Simulation summary

We ran PBE on a RuSe2(100) slab in Pnnm (12.3 Å film) and found that its surface formation energy is 1.45 J/m².
When a sheet of HfPtS4 is calculated with HSE06, the VBM depth below vacuum is 6.61 eV.